When Si2Ge3 [R3m] is calculated with PBEsol, the energy of formation is 0.02 eV/atom.